We ran r²SCAN with a full core hole on an O atom (neighbours Ga at 1.87 Å (which has 4 O), Zn at 1.99 Å (4 O), In at 2.04 Å (5 O)) in amorphous InGaZnO4 (cooled at 3 K/ps) (defect-free, quenched sample 2, 1 eV broadening, energy scale calibrated to ZnO's measured peak) (remark: not checked against measurements; a learned potential made the glass) and found that its absolute height of the 1st of 2 peaks in the oxygen K-edge absorption spectrum is 1.01 Mb and its maximum cross-section σ_max of O K-edge absorption peak 2 of 2 is 0.41 Mb. When an O atom (neighbours Zn at 1.91 Å (which has 4 O), Zn at 2.08 Å (4 O), In at 2.09 Å (5 O), In at 2.22 Å (5 O)) in amorphous In-Ga-Zn oxide (In:Ga:Zn = 2:1:2) (defect-free, quenched sample 3, 1 eV broadening, energy scale calibrated to ZnO's measured peak) is calculated with r²SCAN with a full core hole (remark: not checked against measurements; a learned potential made the glass), the absolute height of the 1st of 3 peaks in the oxygen K-edge absorption spectrum is 1.00 Mb, the maximum cross-section σ_max of O K-edge absorption peak 2 of 3 is 0.87 Mb and the σ_peak (O K-edge XAS, peak 3 of 3) is 0.56 Mb. When an O atom (neighbours Ga at 1.83 Å (which has 4 O), Ga at 1.87 Å (5 O), Ga at 2.19 Å (5 O)) in amorphous Ga2O3 (defect-free, quenched sample 3, 1 eV broadening, energy scale calibrated to ZnO's measured peak) is calculated with r²SCAN with half a core hole (remark: not checked against measurements; a learned potential made the glass), the absolute height of the 1st of 5 peaks in the oxygen K-edge absorption spectrum is 1.12 Mb, the maximum cross-section σ_max of O K-edge absorption peak 2 of 5 is 0.88 Mb, the σ_peak (O K-edge XAS, peak 3 of 5) is 0.63 Mb, the maximum cross-section of the 4th of 5 peaks in the O K-edge absorption spectrum is 0.54 Mb and the maximum cross-section of the 5th of 5 peaks in the O K-edge absorption spectrum is 0.55 Mb. We ran LAK with a full core hole on r²SCAN geometries on an O atom (of a hydroxyl; neighbours Ga at 1.94 Å (which has 5 O), Zn at 2.03 Å (4 O); H at 0.968 Å; 0.97 Å from the defect) at interstitial H (charge +1; as a hydroxyl; nearest metals Ga at 2.5 Å, Zn at 2.5 Å, Zn at 2.6 Å, Zn at 2.7 Å and In at 2.8 Å) in In-Ga-Zn oxide (amorphous, 1:1:4 metal atomic ratio) (1 eV broadening, energy scale calibrated to ZnO's measured peak) (remark: not checked against measurements; a learned potential made the glass) and found that its absolute height of the 1st of 5 peaks in the oxygen K-edge absorption spectrum is 0.91 Mb, its maximum cross-section σ_max of O K-edge absorption peak 2 of 5 is 0.97 Mb, its σ_peak (O K-edge XAS, peak 3 of 5) is 1.14 Mb, its maximum cross-section of the 4th of 5 peaks in the O K-edge absorption spectrum is 0.68 Mb and its maximum cross-section of the 5th of 5 peaks in the O K-edge absorption spectrum is 0.57 Mb.